First-principles data

Compound; Theory; Remark; Result
Al(C2H5)2I* fragmentation step giving Al(C2H5)I* + C2H5* on an Al3Sc(111) slab with an Al/Sc mixed termination; harmonic transition-state theory on optB88-vdW//rev-vdW-DF2; the same calculation in rev-vdW-DF2 missed its lab check on barriers; "common logarithm of the rate constant of the back reaction in s⁻¹ per site, at 300 °C and unit coverages 7.7; log10 of the reactive sticking coefficient at 300 °C 0.0"
MoCl5* + SiI3* → MoCl4* + SiClI3* on tetragonal MoSi2(112) (Si termination); harmonic transition-state theory on optB88-vdW//rev-vdW-DF2; "the same calculation in rev-vdW-DF2 missed its lab check on barriers; an adsorbate has partly split; close to its periodic image, so may depend on the cell's size; a much lower path may exist; only an estimate, as no saddle converged; further bonds break past the saddle"; common logarithm of the rate constant of the back reaction in s⁻¹ per site, at 300 °C and unit coverages -2.5